{"compound": "NiAs-type SnPt", "space_group": "P6₃/mmc", "system": "silver-for-platinum substitution, 25% Ag doping", "method": "DFT (r2SCAN)", "electronic density of states near the Fermi level (within about 0.4 eV) [states/eV per atom]": 0.401}
{"compound": "Pt₅Ba", "space_group": "P6/mmm", "method": "SCAN", "remark": "doubtful: the average over energy may be far from the value at the Fermi level itself, and can even change the other way", "electronic density of states near the Fermi level (within about 0.4 eV) [states/eV per atom]": 0.587}
{"compound": "RuMo", "space_group": "P-6m2", "method": "DFT (r2SCAN)", "electronic density of states near the Fermi level (within about 0.4 eV) [states/eV per atom]": 0.896}
{"compound": "Si₅C", "space_group": "I-4m2", "system": "neutral silicon monovacancy (site 2 of 3), 54-atom supercell", "method": "r²SCAN+D4", "electronic density of states near the Fermi level (within about 0.4 eV) [states/eV per atom]": 0.075}
{"compound": "Cu", "space_group": "Fm-3m", "system": "Zn substituting for Cu, 1 in 27", "method": "DFT (PBE)", "remark": "doubtful", "electronic density of states near the Fermi level (within about 0.4 eV) [states/eV per atom]": 0.322}
{"compound": "Nb4C4N", "space_group": "Cm", "method": "DFT (PBEsol)", "electronic density of states near the Fermi level (within about 0.4 eV) [states/eV per atom]": 0.319, "energy relative to the composition-weighted average of Nb₄N₅ and Nb₄C₅ in their I4/m forms [meV per atom]": -7.338}
{"compound": "ordered Hf₀.₅Ti₀.₅SSe", "space_group": "Pm", "system": "arsenic-for-selenium substitution (next to 1 Hf and 2 Ti), 1 of 8 replaced", "method": "DFT (LDA)", "electronic density of states near the Fermi level (within about 0.4 eV) [states/eV per atom]": 0.244}
{"compound": "MoLaKO₄", "space_group": "P4/nmm", "method": "vdW-DF-C09", "electronic density of states near the Fermi level (within about 0.4 eV) [states/eV per atom]": 0.474, "spin polarization near the Fermi level [%]": 35.51, "largest single-site spin moment (m_max) [μ_B]": 0.725}
{"compound": "MoTaN₂", "space_group": "P3", "system": "vanadium-for-molybdenum substitution (site 2 of 3), 1 of 9 replaced", "method": "DFT (PBEsol)", "electronic density of states near the Fermi level (within about 0.4 eV) [states/eV per atom]": 0.487}
{"compound": "VNbTiWO₈", "space_group": "Pm", "method": "DFT (PBE)", "electronic density of states near the Fermi level (within about 0.4 eV) [states/eV per atom]": 0.451, "spin polarization near the Fermi level [%]": 37.38, "largest single-site spin moment (m_max) [μ_B]": 1.764}
{"compound": "PdRuLa₇Te₂", "space_group": "Cm", "system": "chlorine-for-tellurium substitution (7-fold site), 25% Cl doping", "method": "DFT (LDA)", "electronic density of states near the Fermi level (within about 0.4 eV) [states/eV per atom]": 1.050}
{"compound": "Cu₃S₄", "space_group": "Fd-3m", "method": "DFT (PBEsol)", "electronic density of states near the Fermi level (within about 0.4 eV) [states/eV per atom]": 0.774}
{"compound": "Os", "space_group": "P63/mmc", "method": "DFT (r2SCAN)", "electronic density of states near the Fermi level (within about 0.4 eV) [states/eV per atom]": 0.562}
{"compound": "Ti4Ge3Si5", "space_group": "C2", "system": "Sb substituting for Ge (site 2 of 3), 1 in 9", "method": "DFT (r2SCAN)", "electronic density of states near the Fermi level (within about 0.4 eV) [states/eV per atom]": 0.325}
{"compound": "Pt₃S₂Se₄", "space_group": "P3m1", "system": "neutral sulfur monovacancy (site 1 of 2), 36-atom supercell", "method": "rev-vdW-DF2", "electronic density of states near the Fermi level (within about 0.4 eV) [states/eV per atom]": 0.272}
{"compound": "PbSiSe₃", "space_group": "R3m", "system": "gallium-for-lead substitution, 14.3% Ga doping", "method": "rev-vdW-DF2", "electronic density of states near the Fermi level (within about 0.4 eV) [states/eV per atom]": 0.181}